DFT results

With HSE06, we obtain for a slab model of the (110) surface of FeSi (iron monosilicide) (about 14 Å thick, with Os for the outermost Fe) a work function of 4.90 eV. With LDA, we obtain for the (100) AlAu$_{2}$Ba$_{6}$ surface (space group Fmmm, no. 69) (11.4 Å film) a work function of 1.45 eV. Calculations on the (11$\bar{2}$0) NiCo$_{2}$Ir surface (space group P$\bar{6}$m2, no. 187) (7.8 Å film) with HSE06 yield a work function of 4.28 eV. With r2SCAN, we obtain for a 2D sheet of SnZrTeS$_{3}$ (remark: doubtful) a work function of 5.66 eV. With BEEF-vdW, we obtain for the (10-10) surface of Y4Ag2ZnAl (space group R-3m) (5.8 Å film) a work function of 3.55 eV. With HSE06, we obtain for the (0001) WNb$_{3}$ surface (space group R$\bar{3}$m, no. 166) (3.7 Å film) a work function of 3.69 eV. Calculations on the (110) BiAu$_{2}$Mg surface (space group P4/mmm, no. 123) (9.7 Å film) with HSE06 yield a work function of 4.09 eV. With HISS, we obtain for the (010) Ni$_{5}$Ge surface (space group Cmmm, no. 65) (10.4 Å film) (remark: doubtful) a work function of 4.35 eV. With r2SCAN, we obtain for the (110) Al$_{2}$FeSc surface (space group P4/mmm, no. 123) (8.3 Å film) a work function of 3.74 eV. Calculations on the (10$\bar{1}$0) CoIrTa surface (space group P6$_{3}$/mmc, no. 194) (11.0 Å film) with vdW-DF-cx yield a work function of 3.97 eV. With r²SCAN+SOC, we obtain for the (100) Zn$_{3}$LaSi surface (space group I4mm, no. 107) (4.2 Å film) a work function of 3.64 eV. With r²SCAN+SOC, we obtain for the (10$\bar{1}$0) Pd$_{6}$Ge$_{2}$S surface (space group P$\bar{6}$2m, no. 189) (12.0 Å film) a work function of 4.72 eV. Calculations on the (110) Al$_{5}$AgNi$_{4}$ surface (space group P4/mmm, no. 123) (8.1 Å film) with LDA yield a work function of 4.87 eV. Calculations on the (10$\bar{1}$0) InCuSc surface (space group P$\bar{6}$2m, no. 189) (12.7 Å film) with vdW-DF2 yield a work function of 4.04 eV. With TM, we obtain for the (110) Ba$_{3}$O$_{2}$ surface (space group I4$_{1}$md, no. 109) (10.9 Å film) a work function of 2.10 eV. Calculations on the (10$\bar{1}$0) InPtSr surface (space group P$\bar{6}$2m, no. 189) (6.6 Å film) with LDA yield a work function of 2.29 eV.